First-principles data

BiSbOSe2 (space group P4/nmm, tetragonal) by r2SCAN+rVV10 → first-neighbor distance r(Bi–O) 2.35 Å, first-neighbor distance r(Sb–Se) 2.54 Å
LiHI (space group Immm, orthorhombic) by r2SCAN+rVV10 → distance to the convex hull 35 meV per atom, cohesive energy per atom 2.68 eV per atom, density ρ 2.87 g/cm³, DFT+SOC formation energy -0.867 eV per atom